When Rh(110) on a Ga<sub>2</sub>AsP(100) [zincblende (110)] substrate is calculated with r2SCAN+rVV10 (remark: this method failed a lab check: work of separation), the separation work is 3.53 J/m2.

When Tl(0001) on HfO2(111) (baddeleyite structure) is calculated with r2SCAN+rVV10 with HSE06 band edges, the φ<sub>Bn</sub> is 1.26 eV.

We ran r2SCAN on YAlTe<sub>3</sub> [Pnma] and found that its shear elastic modulus is 16 GPa and its modulus of elasticity is 39 GPa.

We ran r2SCAN on AuY on amorphous HfO2 (remark: a learned potential made the glass; this method failed a lab check: effective work function on HfO₂) and found that its effective gate work function φ<sub>m</sub>,eff is 3.48 eV.

We ran r2SCAN+rVV10 on a Li(110) coating on Sr-terminated SrZrO<sub>3</sub>(101) and found that its interlayer distance at the interface is 2.59 Å.

When InGaN<sub>2</sub>(010) [wurtzite (10-10)] covered by MgBr<sub>2</sub>(0001) is calculated with r2SCAN+rVV10 with HSE06 band edges, the VBM of MgBr<sub>2</sub> relative to InGaN<sub>2</sub> is -2.44 eV and the CBM of MgBr<sub>2</sub> relative to InGaN<sub>2</sub> is 1.43 eV.

We ran r2SCAN+rVV10 on Ti<sub>2</sub>CCl<sub>2</sub>/monolayer WSe<sub>2</sub> and found that its rigid work of separation is 0.284 J/m2, its equilibrium interlayer distance d<sub>eq</sub> is 3.37 Å, its WF of the contact is 4.62 eV and its change in vacuum level upon adsorption of the 2D material is 0.0935 eV.

We ran r2SCAN+rVV10 on Pd(111) on a K<sub>2</sub>Se<sub>3</sub>(110) substrate, fit 2 and found that its shortest interatomic distance across the interface is 2.36 Å and its potential step due to the interface dipole is 1.05 eV.

We ran r2SCAN+rVV10 with HSE06 band edges on Ta<sub>3</sub>N<sub>5</sub>(001) covered by Bi<sub>2</sub>Te<sub>2</sub>S(0001) and found that its VBM of Bi<sub>2</sub>Te<sub>2</sub>S relative to Ta<sub>3</sub>N<sub>5</sub> is -0.259 eV and its CBM of Bi<sub>2</sub>Te<sub>2</sub>S relative to Ta<sub>3</sub>N<sub>5</sub> is -2.26 eV.

We ran r2SCAN+rVV10 on Bi(01-15) on a MgGeO<sub>3</sub>(110) substrate (remark: this method failed a lab check: work of separation) and found that its separation work is 0.343 J/m2.

When a ZrC(100)/Ba<sub>3</sub>W<sub>2</sub>O<sub>9</sub>(11-20) stack is calculated with r2SCAN+rVV10 with HSE06 band edges (remark: this method failed a lab check: a barrier's change between two metals on one substrate), the φ<sub>Bn</sub> is 2.10 eV and the φ<sub>Bp</sub> is 2.82 eV.

When Im-3m Li(110) on Fm-3m Pt(110), fit 4 is calculated with r2SCAN+rVV10, the separation work is 3.81 J/m2, the shortest interatomic distance across the interface is 2.42 Å and the ΔΦ (Li relative to Pt) is -2.10 eV.

When amorphous Zr0.9Si0.1O2 on 4H-SiC is calculated with r2SCAN with hybrid band edges (remark: a learned potential made the glass; this method failed a lab check: barrier for electrons), the CBO (Zr<sub>0.9</sub>Si<sub>0.1</sub>O<sub>2</sub> relative to 4H-SiC) is 0.231 eV.

When GaAs(110) on a Ba<sub>2</sub>MgWO<sub>6</sub>(100) substrate, fit 3 is calculated with r2SCAN+rVV10, the separation work is 0.731 J/m2, the shortest interatomic distance across the interface is 1.84 Å and the potential step due to the interface dipole is 2.50 eV.

When an YH<sub>2</sub>(111)/Cu<sub>2</sub>CdSiS<sub>4</sub>(010) stack is calculated with r2SCAN+rVV10 with HSE06 band edges (remark: this method failed a lab check: a barrier's change between two metals on one substrate), the φ<sub>Bn</sub> is 0.00894 eV and the φ<sub>Bp</sub> is 2.35 eV.

When Ga(001) on an Ir(110) substrate is calculated with r2SCAN+rVV10, the separation work is 4.33 J/m2, the shortest interatomic distance across the interface is 2.45 Å and the ΔΦ (Ga relative to Ir) is -0.839 eV.

We ran r2SCAN+rVV10 on TaB<sub>2</sub>(10-11) on a NiO(100) substrate and found that its shortest interatomic distance across the interface is 2.12 Å and its potential step due to the interface dipole is 0.335 eV.

When a Ta(110)/CuAlSe<sub>2</sub>(101) stack is calculated with r2SCAN+rVV10 with HSE06 band edges (remark: this method failed a lab check: a barrier's change between two metals on one substrate), the φ<sub>Bn</sub> is 0.921 eV and the φ<sub>Bp</sub> is 1.39 eV.

We ran r2SCAN with HSE06 band edges on a NiGe/CdZnTe<sub>2</sub>(110) stack (remark: this method failed a lab check: a barrier's change between two contacts on one III–V crystal; this method failed a lab check: a barrier's change between two nitrides or other such compounds on Si or Ge) and found that its φ<sub>Bn</sub> is 0.647 eV and its φ<sub>Bp</sub> is 0.829 eV.

We ran r2SCAN+rVV10 on Ca<sub>2</sub>Ga<sub>2</sub>O<sub>5</sub>(010) on a trigonal SiO<sub>2</sub>(10-10) substrate and found that its shortest interatomic distance across the interface is 1.61 Å.

When P-3m1 CaMg2Bi2(0001) on F-43m InP(110) is calculated with r2SCAN+rVV10 with HSE06 band edges, the VBM of CaMg<sub>2</sub>Bi<sub>2</sub> relative to InP is 1.28 eV and the CBM of CaMg<sub>2</sub>Bi<sub>2</sub> relative to InP is 0.473 eV.

When P63/mmc Mo2GaC(10-10) on Im-3m W(110) is calculated with r2SCAN+rVV10, the separation work is 3.91 J/m2, the shortest interatomic distance across the interface is 2.27 Å and the ΔΦ (Mo<sub>2</sub>GaC relative to W) is -0.749 eV.

When SrBi<sub>2</sub>Ta<sub>2</sub>O<sub>9</sub>(100) on a Mg<sub>2</sub>Ge(111) substrate is calculated with r2SCAN+rVV10, the separation work is 1.40 J/m2, the shortest interatomic distance across the interface is 1.96 Å and the potential step due to the interface dipole is 1.26 eV.

When tetragonal BaTiO<sub>3</sub>(110) covered by Cu<sub>3</sub>TaS<sub>4</sub>(110), fit 2 is calculated with r2SCAN+rVV10 with HSE06 band edges, the VBM of Cu<sub>3</sub>TaS<sub>4</sub> relative to BaTiO<sub>3</sub> is 2.37 eV and the CBM of Cu<sub>3</sub>TaS<sub>4</sub> relative to BaTiO<sub>3</sub> is 1.94 eV.